1. Ga7As3Sb4 (P1), neutral Ga vacancy (site 4 of 7), 28-atom cell, from the pure elements: GGA-PBEsol (remark: doubtful) formation energy E_f 2.07 eV
2. PtNi2 (Immm), neutral Pt-on-Ni antisite, 27-atom cell, Pt-rich: PET-OMat-S (machine-learned potential) formation energy E_f 0.02 eV
3. MoSSe (P-6m2, #187), neutral S-site vacancy, 24-atom host supercell, chemical potentials taken from the elemental phases: PET-OMat-S (machine-learned potential) (remark: doubtful: it includes the strain energy of another functional's geometry) formation energy E_f 2.95 eV
4. hafnium disulfide (HfS₂), neutral Hf-site vacancy in a sheet, Hf-rich environment, 36 atoms per supercell: GGA-PBE (remark: doubtful: it includes the strain energy of another functional's geometry) formation energy E_f 6.51 eV
5. Si₃H, neutral Si-site vacancy (site 2 of 3) in a sheet, Si-rich environment, 32 atoms per supercell: LDA (remark: doubtful) formation energy E_f 2.72 eV
6. PbCdTe2 (R-3m), neutral Cd vacancy, 28-atom cell, from the pure elements: LDA (remark: doubtful: it includes the strain energy of another functional's geometry) formation energy E_f 1.22 eV
7. MgZn₂O₃ (R3, #146), neutral O-site vacancy (site 1 of 4), 24-atom host supercell, chemical potentials taken from the elemental phases: MACE-MPA-0 (machine-learned potential) formation energy E_f 4.36 eV
8. Co3NiSi8 (Cmmm), neutral Co-on-Si antisite (next to 2 Co and 2 Ni), 24-atom cell, from the pure elements: r²SCAN (remark: doubtful: it includes the strain energy of another functional's geometry) formation energy E_f 1.29 eV
9. HfMoN₂ (P-6m2, #187), neutral N-site vacancy, 36-atom host supercell, chemical potentials taken from the elemental phases: GGA-PBE formation energy E_f 0.44 eV
10. trigonal barium disilicide, neutral Ba self-interstitial, Si-rich environment, 54 atoms per supercell: r2SCAN+D4 (remark: doubtful: it includes the strain energy of another functional's geometry) formation energy E_f 5.31 eV
11. Sc₃InAlN₅ (Imm2, #44), neutral Sc-site vacancy (site 1 of 3), 30-atom host supercell, chemical potentials taken from the elemental phases: GGA-PBEsol (remark: doubtful: it includes the strain energy of another functional's geometry) formation energy E_f 9.02 eV
12. TaNbCN (P3m1, #156), neutral N-on-C antisite, 36-atom host supercell, chemical potentials taken from the elemental phases: PET-MAD-S 1.6 (machine-learned potential) formation energy E_f -2.26 eV